Computed values

Formula, Symmetry, Case, Method, Remark, Result
TaAl, P6_3/mmc, "(11-20) surface, slab thickness = 8.7 Å", HISS, doubtful: it includes the strain energy of another functional's geometry, surface energy σ 2.49 J/m²
BaSrSi, Pnma, -, PET-OMat-S+D3(BJ) (machine-learned potential), -, K0 29 GPa
Co5Pd2, C2/m, "(100) surface, slab thickness = 8.4 Å", LDA, doubtful: it includes the strain energy of another functional's geometry, surface energy σ 2.59 J/m²
TbRh2B2C, I4/mmm, -, PBEsol, -, volume 12.0 Å³/atom
FePt2Au3, Cm, -, EAM (force field), -, polycrystalline shear wave velocity 1.523 km/s; Debye temperature from elastic constants 207.2 K
CaY2Au2CuIn3, Amm2, -, PBEsol, -, K0 82 GPa
MgGa2GeN4, I-42m, "(100) surface, slab thickness = 11.4 Å", PBEsol, -, surface energy σ 3.12 J/m²
Mo3ReS4Se4, Imm2, "W substituting for Mo (next to 4 S and 2 Se), 1 in 6", GFN1-xTB (tight binding), doubtful: it relaxed to a cell whose proportions differ from the given one's by over 8%, density of electronic states g(E) within roughly 0.4 eV on either side of the Fermi level 0.249 states/eV per atom
MnFe2Ni, R-3m, "(11-20) surface, slab thickness = 6.1 Å", r²SCAN, -, total magnetic moment per atom 2.62 μB per atom
TiZr3Pd2, P4mm, -, r²SCAN-L, -, calculated band gap 0.00 eV
TiNb2Si3Ge3, C2, -, r²SCAN, -, volume 15.2 Å³/atom
Ag2CuAl4, Imm2, "(010) surface, slab thickness = 9.6 Å", mBEEF, doubtful: the cell's symmetry or starting geometry may have kept it from a lower structure, electron work function 4.47 eV
Ba2AuSe, Pmmn, "(010) surface, slab thickness = 13.1 Å", PBEsol, -, electron work function 2.53 eV
Bi2SSe2, Pnma, "(001) surface, 5.8 Å film", HSE06, -, E_vac − E_VBM 5.57 eV
HfMoN, P4/nmm, "(101) surface, slab thickness = 8.8 Å", LDA, -, density of electronic states g(E) within roughly 0.2 eV on either side of the Fermi level 0.669 states/eV per atom
CaBiO3, P21/c, "(010) surface, 12.0 Å film", r²SCAN, -, conduction band minimum below the vacuum level 3.45 eV
zinc(II) bromide (ZnBr2), I-42d, "Ga_Zn, 1 in every 10 substituted", PBEsol+D3(BJ), -, calculated max. energy gap near EF 1.998 eV; calculated energy gap between occupied and unoccupied states 0.200 eV
Mg4NiO5, C2/m, -, SevenNet-l3i5+D3(BJ) (machine-learned potential), -, VRH shear modulus G 108.2 GPa; Hill-averaged Young's modulus 267.3 GPa; Poisson's ratio (Voigt–Reuss–Hill average) 0.235; polycrystalline P-wave velocity 8.586 km/s; polycrystalline shear wave velocity 5.052 km/s; Debye temperature from elastic constants 794.4 K
ZrTi2Co2Si3, Cmcm, -, HSE06, -, volume 13.9 Å³/atom
Ti2WMoSe8, Imm2, "Pb_Ti, 1 in every 4 substituted", GFN1-xTB (tight binding), -, density of electronic states g(E) within roughly 0.4 eV on either side of the Fermi level 0.665 states/eV per atom
Fe9Ge, C2/m, -, PBEsol, -, density of electronic states g(E) within roughly 0.2 eV on either side of the Fermi level 0.913 states/eV per atom; spin polarization ratio near the Fermi energy -0.60 %; VRH shear modulus G 90.78 GPa; Hill-averaged Young's modulus 234.4 GPa; highest spin moment of any atom 2.342 μB; Poisson's ratio (Voigt–Reuss–Hill average) 0.291
Sb4SeTe5, -, "Sb_Te^0 (site 1 of 3) in a sheet, 20-atom supercell, referenced to the pure elements", AM05, doubtful: it includes the strain energy of another functional's geometry, formation energy E_f 0.91 eV
Cu3AsS4, P-43m, "Cd_As, 1 in every 4 substituted", HSE06, -, density of electronic states g(E) within roughly 0.4 eV on either side of the Fermi level 0.347 states/eV per atom
Hf2Se3, C2/c, "(010) surface, slab thickness = 11.1 Å", LDA, doubtful: it includes the strain energy of another functional's geometry, surface energy σ 0.80 J/m²